Crystal & Space group & Theory & Result \\
\hline
Ag$_{2}$Ba$_{3}$In & #65 & DFT (r2SCAN) & ΔE$_{f}$ -0.3 eV per atom \\
BiEu$_{2}$O$_{6}$V & #36 & r2SCAN shifted to the HSE06 gap & refractive index along the a axis at 589 nm 1.75; n$_{b}$(589 nm) 1.80; refractive index n in the crystallographic c direction at λ = 589 nm 1.86 \\
Mg$_{3}$P$_{2}$Rh$_{2}$ & #57 & DFT (r2SCAN) & volume 16 Å^3/atom \\
CdH$_{6}$IrLi & #216 & DFT (r2SCAN) & average Li Bader charge 0.91 e; average Ir Bader charge -0.11 e; average Cd Bader charge 1.02 e; average H Bader charge -0.30 e \\
AlIrPdTi & #119 & DFT (r2SCAN) & density of states at the Fermi level 0.29 per eV per atom \\
BiIn$_{12}$Sn$_{6}$ & #166 & DFT (r2SCAN) & width of the photon-energy range with hyperbolic dispersion 0.00 eV; absorptive part ε$_{2}$ of the interband dielectric function averaged from 800 to 2500 nm 97 \\
CoPtRh & #107 & DFT (r2SCAN) & average volume of cobalt atoms by Bader partitioning 10.0 Å3; average volume of rhodium atoms by Bader partitioning 14.4 Å3; average volume of platinum atoms by Bader partitioning 16.4 Å3 \\
AlCaLa & #12 & DFT (r2SCAN) & smallest aluminum–aluminum separation d$_{min}$ 2.68 Å; nearest-neighbour bond length d(La–Al) 3.23 Å; nearest-neighbour bond length d(Ca–Al) 3.29 Å \\
Al$_{7}$Th$_{2}$ & #55 & DFT (r2SCAN) & average volume of thorium atoms by Bader partitioning 24.9 Å3; average volume of aluminum atoms by Bader partitioning 19.5 Å3 \\
CoNiSb$_{2}$Zr$_{4}$ & #6 & DFT (r2SCAN) & nearest-neighbour bond length d(Ni–Sb) 2.59 Å; nearest-neighbour bond length d(Zr–Co) 2.62 Å; nearest-neighbour bond length d(Co–Sb) 2.64 Å; nearest-neighbour bond length d(Zr–Ni) 2.71 Å \\
As$_{8}$Ca$_{4}$Hf$_{3}$Sc & #166 & DFT (r2SCAN) & R at λ = 450 nm 31 %; R at λ = 550 nm 43 %; R at λ = 633 nm 42 %; R at λ = 650 nm 42 % \\
Am9O16 & P-1 & DFT (r2SCAN) & net spin magnetic moment including spin–orbit interaction 47.55 μB per formula unit \\